Simulation summary

Q: What does r2SCAN+rVV10 give for the band of the rock of CH3 bonded to C (mixed with the C-C stretch of CH3 bonded to C; 2 modes per cell) at the reacting site after the step O-SiMe3* + SiH2(NEt2)2 → O-SiH2(NEt2)* + SiMe3(NEt2) (earlier: SiMe3(NMe2) binds at O-H and loses NMe2 as HNMe2) on SiO2(101) (α-cristobalite, 4.9 single silanols/nm²) (slab model with a cell area of 1.6 nm²) (remark: such values missed their lab check in r2SCAN+rVV10; the product may have lower forms)?
A: The lower end of the band's harmonic frequency range is 1106 1/cm, the highest harmonic normal-mode frequency within the band is 1124 1/cm, the band position in the harmonic approximation with the electric vector perpendicular to the surface is 1123 1/cm and the IR frequency in the harmonic approximation, with the E-field along the surface is 1110 1/cm.

Task: estimate the r2SCAN+rVV10 result for the band of the Hf-O stretch of OH bonded to Hf (2 modes per cell) on amorphous HfO2 with 6.7 OH per nm² (1.2 nm² cell) (remark: such values missed their lab check in r2SCAN+rVV10; one small patch, and a learned potential made the glass).
Answer: lower end of the band's harmonic frequency range 548 1/cm, highest harmonic normal-mode frequency within the band 573 1/cm, band position in the harmonic approximation with the electric vector perpendicular to the surface 573 1/cm and IR frequency in the harmonic approximation, with the E-field along the surface 564 1/cm

Q: What does r2SCAN+rVV10 give for the band of the umbrella of GeH3 bonded to Si (2 modes per cell) at the reacting site after the step Ge2H6(g) → GeH3* + GeH3* (at two top atoms that face each other across a trough (bare Si and bare Si)) on Si(110) slab with H atoms on the remaining surface sites (slab model with a cell area of 1.3 nm²) (remark: the product may have lower forms)?
A: The lower end of the band's harmonic frequency range is 764 1/cm, the highest harmonic normal-mode frequency within the band is 791 1/cm, the band position in the harmonic approximation with the electric vector perpendicular to the surface is 791 1/cm and the IR frequency in the harmonic approximation, with the E-field along the surface is 764 1/cm.